Q: What does r2SCAN+rVV10 on r2SCAN geometries give for the recoil ejection of Si from the surface of rearranged form of amorphous SiO2 with OH (kick along the outward normal to the Si atom and not to its ligands, which has 4 Si-O bonds to the surface or its ligands and lies 2.57 Å below the highest atom, 1.45 nm² cell at 0 K) (remark: not checked against measurements; a learned potential made the glass)?
A: The energy required to fully detach neutral Si without re-optimisation of any atomic positions is 21.20 eV.

Task: estimate the DFT (r2SCAN) result for a Ga atom (bonded to 4 O; 2.90 Å from the defect) at an O vacancy holding two H (charge 0; as two H on metals; the missing O was bonded to 2 In and 2 Zn; nearest metals In at 2.2 Å, In at 2.2 Å, Zn at 2.4 Å, Zn at 3.1 Å and Zn at 3.1 Å) in amorphous In-Ga-Zn oxide (In:Ga:Zn = 2:1:3) (remark: not checked against measurements; a learned potential made the glass; with the core hole its sign may differ).
Answer: Ga 1s XPS binding energy shift (initial-state approximation) referenced to the mean of all Ga sites in the defect-free film 0.28 eV and Ga 1s binding energy shift in the initial-state approximation, relative to the same atom without the defect -0.04 eV

Task: estimate the HSE06-D3(BJ)//r2SCAN+rVV10 result for the etch step (*Ge)GeBr3 + H(g) → *Ge• + GeHBr3(g) (H• breaking the last Ge-Ge back bond) on (111) surface of germanium with one H atop every top-layer Ge atom (1.25 nm² cell) (remark: not checked against measurements).
Answer: reaction energy at infinite separation of both reactants and products -0.22 eV, energy of the adsorbed products relative to the separated reactants, before desorption -0.84 eV and ΔE_des of the gaseous product 0.62 eV

Q: What does hybrid DFT (HSE06) give for N on O's site near the interface of SiO2 on the polar faces of GaN (1.2 Å into the amorphous SiO2 from interface 2, the N face, (000-1), of GaN against SiO2, at a site bonded to 2 Si) (remark: one site in one model; this method missed its lab check)?
A: The a_iso (14N, atom with the most spin, q = 0) is 38.0 MHz.

Task: estimate the r2SCAN ΔSCF on r2SCAN+rVV10 geometries result for a surface Hf atom (bonded to 6 O, and to O of the adsorbate; 1.6 Å below the adsorbate-free surface's top heavy atom) beside reacted HCOOH (split into CHO2 (on Hf) and H (on N)) on aminated monoclinic HfO2(001) slab with 3.8 NH2 and 3.8 OH per nm², both in bridge sites (coverage 0.95 per nm²) (remark: its lab check passed, but had no case like this; the surface is metastable, as it has a lower form; its calibration, in a metal, may not carry over; other products may be lower; less sure for a transition metal in a compound).
Answer: Hf 4f7/2 BE (vs. E_vac of the adsorbate-free surface, one-point calibration to experiment) 20.91 eV

Task: estimate the r2SCAN ΔSCF on r2SCAN+rVV10 geometries result for a Ga atom (in C2H6Ga; bonded to 2 C, and to 2 F of the surface) of reacted GaMe3 (split into C2H6Ga (on Al and F) and CH3 (on Al)) on AlN(0001), with three F for every four top Al atoms (coverage 1.00 per nm²) (remark: its lab check passed, but had no case like this; the slab has an unscreened polarization field; the slab's own field lowers the top's lines by roughly 0.55 eV against the substrate's; its calibration, in a metal, may not carry over; other products may be lower).
Answer: Ga 2p3/2 BE (vs. E_vac of the adsorbate-free surface, one-point calibration to experiment) 1124.42 eV

Q: What does rev-vdW-DF2 give for W_6/TiO2(110) (rutile, clean surface) (lowest form found, unreacted with the surface) (remark: the same calculation in r2SCAN+rVV10 missed its lab check; depends on the slab's thickness)?
A: The formation energy per atom relative to the bulk metal is 2.26 eV and the cluster binding energy per atom with respect to atoms in vacuum (> 0 if bound) is 6.47 eV.

Q: What does DFT (r2SCAN) give for Ga migration by the vacancy mechanism in ScAl (Pm-3m) (on Al's site, paired with a vacancy of Al)?
A: The Bader charge of Ga in the lowest-energy configuration is -1.70 e, the local magnetic moment on Ga in the most stable configuration is 0 μ_B, the defect relaxation volume in the ground state is -4.7 Å3, the d_min(Ga-Sc) in the lowest-energy configuration is 2.84 Å and the d_min(Ga-Al) in the lowest-energy configuration is 3.39 Å.

Q: What does harmonic transition-state theory on RPBE//rev-vdW-DF2 give for CHCCHCHCHCCH* + O* → CHCCHCHCHCC* + OH* on Rh(100)?
A: The common logarithm of the rate constant of the forward reaction in s⁻¹ per site, at 200 °C and unit coverages is -0.4, the common logarithm of the rate constant of the forward reaction in s⁻¹ per site, at 300 °C and unit coverages is 1.9, the common logarithm of the rate constant of the forward reaction in s⁻¹ per site, at 400 °C and unit coverages is 3.5 and the log10 of the reverse reaction rate per site in s⁻¹ at unit coverages and 300 °C is 3.1.

Task: estimate the ωB97M-V/SMD//B3LYP-D4 result for Si-Si cleavage by OH⁻(aq) in silicon modeled as the SiH3-SiH3 cluster (4 further explicit waters, etchant at 1 mol/L, associative path) (remark: this method missed its lab check).
Answer: gas-phase electronic energy term in the Gibbs free energy barrier ΔG‡ at 25 °C -45.4 kJ mol⁻¹, ΔΔG‡_solv (continuum model, 25 °C) 34.1 kJ mol⁻¹, contribution of the zero-point energy change to the free energy of activation at 25 °C 9.4 kJ mol⁻¹, ΔH‡_thermal (25 °C, excl. ZPE) -0.5 kJ mol⁻¹ and −TΔS‡ at 25 °C 46.0 kJ mol⁻¹

Q: What does HSE06 (relaxed in HSE06) give for the F-for-O substitution in amorphous Ga-Zn oxide with 1 Ga to every 1 Zn (at an O site originally bonded to Ga at 1.86 Å, Ga at 1.87 Å, Zn at 1.93 Å) (remark: a learned potential made the glass; not checked against measurements; one site in one model)?
A: The energy of the oxygen vacancy filling reaction with half a molecule of F2 (defect charge 0 unfilled and +1 filled, Fermi level at the conduction band minimum, negative if favoured) is -3.69 eV and the energy of the oxygen vacancy filling reaction with half a molecule of F2 (defect charge +2 unfilled and +1 filled, Fermi level at the conduction band minimum, negative if favoured) is -5.02 eV.

Q: What does PBE0-D3(BJ) on r2SCAN+rVV10 geometries give for one Ar atom in a-Sc2O3 (at one cell's bottleneck, in a ring of 4 Sc and 4 O atoms, centred 1.98 Å from the nearest atom of the undisturbed glass, closest contact Ar to O 2.38 Å) (remark: not checked against measurements; a learned potential made the glass; bonds of the glass change; a lower path may be missing)?
A: The activation energy for permeation, from the gas phase to the top of the easiest path through the glass is 5.14 eV and the activation energy for diffusion, from the most stable site to the top of the easiest path through the glass is 3.36 eV.

Q: What does r2SCAN+rVV10 give for a 3-atom Mg cluster on Ta(110) (lowest flat-lying form)?
A: The smallest Mg-Mg separation within the cluster is 3.36 Å, the nearest-neighbour distance to surface Ta is 2.86 Å, the Bader net charge on the supported cluster (positive = electron-deficient) is 3.01 e, the cluster net spin magnetic moment from Hirshfeld analysis is 0.0 μ_B and the E_adh, frozen free-cluster reference (positive = bound) is 6.61 eV.

Task: estimate the ωB97M-V/C-PCM//B3LYP-D4 result for the aqueous oxidation of the Ge-Te bond of GeH2(OH)-TeGeH3 (a cluster model of GeTe) by Br2 (3 further explicit waters, etchant at 1 mol/L, multistep oxidation) (remark: this method missed its lab check).
Answer: free energy of the product complex with respect to the isolated reactants at 25 °C -139.1 kJ mol⁻¹

Task: estimate the hybrid DFT (HSE06) result for W on In's site next to Zn on In's site in bixbyite In2O3 (Ia-3) (in its lowest form at each charge) (remark: not checked against measurements).
Answer: P_min (q = +2, E_F at VBM), lowest principal value of the elastic dipole tensor P_ij (P > 0 for expansion) -6.0 eV, intermediate principal value of the elastic dipole tensor (positive = expansive) for charge state +2, Fermi level at the VBM -3.9 eV and largest principal elastic dipole component, q = +2, Fermi level referenced to and set at the VBM (positive sign for lattice dilation) -1.5 eV

Q: What does DFT (r2SCAN) give for a hydrogen interstitial defect next to sulfur on the arsenic site (H_i–S_As) in zinc-blende GaAs (F-43m) (in its lowest form at each charge) (remark: the pair may not be bound)?
A: The P_min (q = +2, E_F at VBM), lowest principal value of the elastic dipole tensor P_ij (P > 0 for expansion) is 4.2 eV, the intermediate principal value of the elastic dipole tensor (positive = expansive) for charge state +2, Fermi level at the VBM is 4.7 eV and the largest principal elastic dipole component, q = +2, Fermi level referenced to and set at the VBM (positive sign for lattice dilation) is 8.5 eV.

Q: What does DFT-PBEsol give for the band of the Ga-N stretch of NH2 bonded to Ga (4 modes per cell) at the reacting site before the step N-H* + HfCl4 → N-HfCl3* + HCl on GaN(10-10) passivated with one NH2 group on every outermost Ga and one H atom on every outermost N (1.0 nm² cell) (remark: not checked against measurements; rough, from few k-points)?
A: The I_IR per cell (in-plane, x + y) is 260 km/mol.

Q: What does PBE0-D3(BJ)/SMD//B3LYP-D4 give for the aqueous oxidation of the Si-Si bond of SiH-Si under the dimer of a nine-atom cage cut from Si(100) and capped with H (a cluster model of silicon) by peracetic acid (3 further explicit waters, etchant at 1 mol/L, multistep oxidation) (remark: this method missed its lab check; the change with temperature is unreliable)?
A: The base-10 logarithm of the per-bond Eyring rate in s⁻¹ at 80 °C and an etchant concentration of 1 mol L⁻¹ is -2.8.

Q: What does RPBE//r2SCAN+rVV10 give for the reaction Sn(OCH3)3* + F* → Sn vacancy + SnF(OCH3)3(g) at a top Sn atom (originally bonded to 6 F) on SnF4(001) (1.65 nm² cell) (remark: not checked against measurements)?
A: The desorption energy (E_des) of the etch product is 1.29 eV.

Q: What does r2SCAN+rVV10 give for a Ti monomer on bare NiAl(110)?
A: The shortest adatom–Ni bond length at the global-minimum site is 2.36 Å, the elevation above the unadsorbed surface's outermost atom at the energetically lowest site is 1.75 Å, the Bader charge at the most stable site is 0.92 e and the adatom spin moment magnitude (Hirshfeld) at the preferred adsorption site is 1.56 μ_B.

Task: estimate the ωB97M-V/SMD//B3LYP-D4 result for the second intermediate in the aqueous cleavage of the Si-P bond of SiF3-PH2 (a cluster model of phosphorus-doped silicon) by OH⁻ (3 further explicit waters, etchant at 1 mol/L, associative path; at this point: with the bond broken and a new group on the center).
Answer: IAO charge on the central Si atom 2.11 e, leaving-phosphorus IAO charge -0.53 e and Wiberg bond index of the newly formed Si–O bond 0.91

Task: estimate the hybrid DFT (HSE06) result for Si on La's site next to a vacancy of O in hexagonal La2O3 (P-3m1) (charge 0, spin 1/2, on the O site with 4 La at a mean 2.39 Å, about Cs symmetry, nucleus: La with 7 O at 2.33 to 2.77 Å, 3.85 Å from the atom with the most spin, mean of 2 alike) (remark: hardly checked against measurements for such a metal; this charge is never the stable one; the orbital term is left out, and may be large; the isotropic part lacks core polarization).
Answer: principal ¹³⁹La hyperfine coupling of smallest magnitude 15.9 MHz, middle eigenvalue of the ¹³⁹La hyperfine interaction tensor (ordered by absolute value) 16.8 MHz and largest-magnitude principal value of the ¹³⁹La hyperfine tensor 17.2 MHz

Q: What does RPBE give for Mg segregant at the Ta-terminated Rh(111)/WC-type TaN(0001) coincidence interface (one solute atom per 1.00 nm², matched at 16:13 surface cells, rotated by 13.9°, TaN strained by 1.5% and 1.5%) (remark: the same calculation in r2SCAN missed its lab check; an idealized interface, with no sites tried inside the TaN; the conductor would break within itself first)?
A: The solute-induced change in the work of separation per solute atom in the Rice-Wang model, solute on the Rh side after fracture (negative = embrittling) is -0.49 eV.

Q: What does ωB97X-D3(BJ) give for the gas-phase allyl/hydride exchange between CpMo(CO)2(C3H5) and GeH4, forming CpMo(CO)2H and GeH3CH2CHCH2?
A: The length of the reacting Mo–C bond in the first reactant is 2.20 Å, the Mo–C Mayer bond order in the first reactant (reacting bond) is 1.98, the first reactant's Hirshfeld charge on molybdenum is 0.38 e, the second reactant's reacting Ge–H bond length is 1.53 Å, the Ge-H Mayer BO (reacting bond, reactant 2) is 0.96 and the Hirshfeld atomic charge q(Ge) in the second reactant is 0.24 e.